Compound	Symmetry	Method	Density of states within about 0.2 eV of the Fermi level [states/eV per atom]
HfSi4C3Ge2	I-4m2	DFT (LDA)	0.284